First-principles data

We ran ωB97M-V//r2SCAN+rVV10 on the reaction Hf(CH3CN)2* + 4 F* → Hf vacancy + HfF4(CH3CN)2(g) at a top Hf atom (originally bonded to 6 F) on (100) facet of HfF4 (surface unit cell of 1.52 nm²) (remark: not checked against measurements; a state may be metastable) and found that its desorption energy (E_des) of the etch product is 5.11 eV. We ran rev-vdW-DF2//r2SCAN+rVV10 on the reaction Zr(TMEDA)* + 4 F* → Zr vacancy + ZrF4(TMEDA)(g) (TMEDA = tetramethylethylenediamine) at a top Zr atom (originally bonded to 6 F; already out on the surface, 6.4 Å from its lattice site) on fluorinated m-ZrO2(-111) with 18.0 F/nm² (reconstructed surface, 1.33 nm² cell) (remark: not checked against measurements; the surface has many rebuilt forms, and lower ones may exist; the surface is metastable, as it has a lower form) and found that its desorption energy (E_des) of the etch product is 2.42 eV. When the reaction Mg(dmae)2* + 2 H* (on O) → Mg vacancy holding 2 H + Mg(dmae)2(g) (dmae = 2-dimethylaminoethoxide) at a top Mg atom (originally bonded to 5 O) on bare MgO(100) (1.41 nm² cell) is calculated with ωB97M-V//r2SCAN+rVV10 (remark: not checked against measurements; a state may be metastable; crowded by its periodic images), the desorption energy (E_des) of the etch product is 3.61 eV. When the reaction Ni(THF)* + 2 Cl* → NiCl2(THF)(g) at the added Ni atom (originally bonded to 4 Cl) on NiCl2(10-14) with an extra NiCl2 formula unit (surface unit cell of 1.44 nm²) is calculated with r2SCAN+rVV10 (remark: not checked against measurements), the desorption energy (E_des) of the etch product is 1.87 eV.